rhombohedral Na3AsTe3 [No. 160]
functional: r2SCAN meta-GGA
average volume per atom: 33.9 Å³ per atom

orthorhombic BrF5 [No. 36]
functional: HSE06 hybrid DFT
theoretical bandgap energy: 5.27 eV

orthorhombic AuAl8 [No. 65]
functional: PBEsol, Reuss's bound at 300 K
PBEsol Reuss bulk modulus K_R at 300 K: 81.5 GPa

hexagonal RbMg2InCl6 [No. 194]
functional: HSE06+D3
theoretical min. direct gap: 5.00 eV
density ρ: 3.08 g/cm³
energy above the lowest-energy combination of other phases: 6 meV per atom

orthorhombic Ru3OsB8 [No. 25]
functional: r2SCAN meta-GGA
density ρ: 8.91 g/cm³
energy above the lowest-energy combination of other phases: -1 meV per atom
atomization energy per atom: 6.67 eV/atom
total DOS at the Fermi energy: 0.18 per eV per atom

Li3Sn [Fm-3m]
functional: r2SCAN meta-GGA
net magnetization: 0.00 μB per atom

tetragonal BaCu2As2 [No. 129]
functional: r2SCAN meta-GGA
formation enthalpy: -0.60 eV/atom

monoclinic Tl4(IO3)I3 [No. 8]
functional: r²SCAN+rVV10
remark: without LO-TO splitting
maximum zone-center phonon frequency (no LO-TO splitting): 758 cm⁻¹

Ba2FeH6 [Fm-3m]
functional: r2SCAN meta-GGA
formation enthalpy: -0.54 eV/atom

alpha-quartz-type BAsO4
functional: DFT (PBEsol)
density ρ: 3.98 g/cm³
experiment: density = 4.004 g/cm³ (high-pressure trigonal, quartz type, calculated from X-ray cell)

monoclinic Sb2As2S5I2 [No. 5]
functional: HSE06 hybrid DFT
theoretical min. direct gap: 2.26 eV

YBO3 [C2/c], temperature: 300, grain: 20
functional: Boltzmann equation in PET-MAD, on a structure that the potential relaxed and DFT didn't
κ_C/(κ_P + κ_C) at 300 K (phonon BTE, ML potential): 7 %
Γ_4ph/Γ_total of heat-carrying modes (300 K, BTE, ML potential): 3 %
phonon mean free path at 50% cumulative lattice thermal conductivity at 300 K (BTE, machine-learning potential): 51.5 nm
orientationally averaged lattice thermal conductivity κ_lat with grain-boundary scattering (d = 20 nm, T = 300 K, ML potential, BTE): 2.38 W/mK

tetragonal HfNiRh6 [No. 123]
functional: r2SCAN meta-GGA
largest site-resolved magnetic moment: 0.92 Bohr magnetons
μ_0M_s: 0.19 T
spin polarization ratio at the Fermi energy (absolute value): 35 %
energy change from FM to the most stable non-FM ordering: 6.5 meV per magnetic atom

cubic NbO [No. 221]
functional: r2SCAN meta-GGA
formation enthalpy: -2.22 eV/atom
experiment: formation enthalpy = -419.7 kJ/mol (298 K)

rhombohedral CPN3 [No. 167]
functional: HSE06 hybrid DFT
net magnetization: 0.00 μB per atom

trigonal KLiHgS2 [No. 156]
functional: evGW0
theoretical bandgap energy: 2.23 eV

tetragonal Ba2SrCl6 [No. 139]
functional: r²SCAN+rVV10
formation enthalpy: -2.98 eV/atom

alpha-PbF2
functional: r2SCAN meta-GGA
density ρ: 8.50 g/cm³
energy above the lowest-energy combination of other phases: -196 meV per atom
atomization energy per atom: 4.08 eV/atom
experiment: density = 8.24 g/cm³ (α, orthorhombic), cohesive energy = 244.2 kcal/mol (PbCl2 type)

rosiaite-type CaSb2O6, temperature: 300, carriers: electrons, doping: 19
functional: r2SCAN meta-GGA
AMSET-calculated n-type mobility at 300 K along the axis with the second-highest mobility: 76 cm²/(V s)
relative contribution of polar optical phonons to electron scattering in the pure crystal at 300 K: 96 %
1/τ_POP (electrons, pure crystal, 300 K): 58.2 per ps
μ_e (n = 10¹⁹ cm⁻³, 300 K, AMSET): 64 cm²/(V s)
electrical conductivity at an electron concentration of 10¹⁹ cm⁻³ and 300 K (AMSET): 102 S/cm
zT_max (n-type, 300 K, assumed κ_lat): 0.09

rhombohedral Ti2CN [No. 166]
functional: isotropic Eliashberg theory in r²SCAN
superconducting critical temperature T_c (isotropic Migdal–Eliashberg, r2SCAN): 2.0 K

trigonal SrCdO2 [No. 152]
functional: r2SCAN meta-GGA
formation enthalpy: -2.01 eV/atom

cubic LiTlGe [No. 216]
functional: r2SCAN meta-GGA
theoretical bandgap energy: 0.00 eV

SrVO2N [P4mm]
functional: r2SCAN meta-GGA
density ρ: 4.90 g/cm³
atomization energy per atom: 5.76 eV/atom

monoclinic Ca5As6P2 [No. 12]
functional: r2SCAN meta-GGA
average volume per atom: 24.4 Å³ per atom

tetragonal Ce3GeO8 [No. 121]
functional: DD-r²SCANH with spin-orbit coupling
DD-r2SCANH minimum direct gap minus fundamental gap: 0.00 eV

cubic MnBe [No. 221]
functional: r2SCAN meta-GGA
formation enthalpy: -0.14 eV/atom

tetragonal NbON [No. 109]
functional: DD-r²SCANH with spin-orbit coupling
DD-r2SCANH minimum direct gap minus fundamental gap: 0.39 eV

cubic Rb4Au3Cl [No. 229]
functional: r²SCAN+rVV10
net magnetization: 0.00 μB per atom

orthorhombic LiBiSeBr2 [No. 36]
functional: r²SCAN+D4
net magnetization: 0.00 μB per atom

cubic RbLi2AcF6 [No. 225], NM calculation
functional: r2SCAN meta-GGA
average volume per atom: 11.9 Å³ per atom

orthorhombic LuTcB4 [No. 65]
functional: PBEsol, harmonic
softest optical mode frequency at q = 0 in GGA-PBEsol (negative if unstable): 124 cm⁻¹
PBEsol wavenumber of the highest mode at q = 0 with no LO-TO correction: 940 cm⁻¹
PBEsol-calculated frequency of the lowest-lying cell-doubling phonon (negative for an unstable mode): 106 cm⁻¹
most negative imaginary-mode wavenumber calculated with the PBEsol functional (0 if none): 0 cm⁻¹
PBEsol highest phonon frequency ω_max: 978 cm⁻¹
centroid of the PBEsol phonon density of states: 472 cm⁻¹

YAl2Si2 [P-3m1]
functional: r2SCAN meta-GGA
line resistivity at 8 nm linewidth and 300 K (square cross-section, r2SCAN): 20.3 μΩ cm